Computed values

Crystal & Space group & Case & Theory & Remark & Result \\
\hline
hexagonal La$_{2}$O$_{3}$ & P$\bar{3}$m1 & ($\mathrm{N_{O}}$ + $\mathrm{V_{La}}$) complex, charge +1, spin 1/2, on the O site with 4 La at a mean 2.39 Å, about C1 symmetry, nucleus: La with 7 O at 2.36 to 2.67 Å, 3.93 Å from the atom with the most spin & r2SCAN on HSE06 geometries & - & spin-up minus spin-down electron count in the atom's Voronoi cell 0.006 electrons \\
zinc-blende Si$_{0.5}$Ge$_{0.5}$ & - & $\mathrm{V_{Si}}$ center, an ordered alloy, charge -1, spin 3/2, about Td symmetry, nucleus: Si with 4 Ge at 2.40 to 2.42 Å, 2.42 Å from the atom with the most spin, mean of 12 alike & DD-PBE0 on HSE06 geometries & - & spin-up minus spin-down electron count in the atom's Voronoi cell 0.056 electrons \\
monoclinic HfO$_{2}$ & - & $\mathrm{B_{i}}$ center, charge 0, spin 1/2, about C1 symmetry, nucleus: Hf with 7 O at 2.10 to 2.21 Å and 1 B at 2.36 Å, 2.36 Å from the atom with the most spin & HSE06 hybrid DFT & this charge is never the stable one & spin-up minus spin-down electron count in the atom's Voronoi cell 0.220 electrons; local s-channel spin population (PAW-sphere projection) 0.001 electrons; p-projected spin magnetization within the atom's PAW sphere 0.004 electrons; integrated d spin density inside the atomic PAW sphere 0.205 electrons \\
diamond cubic Si & Fd-3m & Te on Si's site next to a vacancy of Si, charge +1, spin 1/2, about Cs symmetry, nucleus: Si with 3 Si at 2.34 Å, with the most spin & DD-PBE0 on HSE06 geometries & - & spin-up minus spin-down electron count in the atom's Voronoi cell 0.480 electrons \\
low quartz (SiO$_{2}$) & - & ($\mathrm{C_{Si}}$ + $\mathrm{Ga_{Si}}$) complex, charge 0, spin 1/2, about C1 symmetry, nucleus: C with 3 O at 1.23 to 1.31 Å, part of the defect, 2.56 Å from the atom with the most spin & r2SCAN on HSE06 geometries & - & spin-up minus spin-down electron count in the atom's Voronoi cell -0.001 electrons \\
β-Si$_{3}$N$_{4}$ & - & $\mathrm{B_{Si}}$ center, charge 0, spin 1/2, about Cs symmetry, nucleus: Si with 4 N at 1.73 to 1.76 Å, 3.25 Å from the atom with the most spin, mean of 2 alike & r2SCAN on HSE06 geometries & - & spin-up minus spin-down electron count in the atom's Voronoi cell 0.000 electrons \\
zinc-blende SiC & - & ($\mathrm{V_{C}}$ + $\mathrm{V_{C}}$) complex, 3C polytype, charge +1, spin 1/2, about Cs symmetry, nucleus: Si with 4 C at 1.88 to 1.89 Å, 3.05 Å from the atom with the most spin, mean of 2 alike & r2SCAN on HSE06 geometries & - & spin-up minus spin-down electron count in the atom's Voronoi cell 0.014 electrons \\
InGaZnO4 & P2/m & Mg on Zn's site next to interstitial O, Ga and Zn ordered in rows, charge +1, spin 1/2, about Cs symmetry, nucleus: O with 1 O at 1.33 Å, 1 Mg at 2.12 Å and 1 In at 2.23 Å, part of the defect and with the most spin, mean of 2 alike & r2SCAN on HSE06 geometries & - & spin-up minus spin-down electron count in the atom's Voronoi cell 0.427 electrons \\
Ge & - & ($\mathrm{V_{Ge}}$ + $\mathrm{V_{Ge}}$) complex, at the measured lattice, charge -3, spin 1/2, about C1 symmetry, nucleus: Ge with 3 Ge at 2.49 to 2.53 Å, 4.29 Å from the atom with the most spin & r2SCAN on HSE06 geometries & probably depends on the cell's size; sensitive to the k-mesh & spin-up minus spin-down electron count in the atom's Voronoi cell -0.009 electrons \\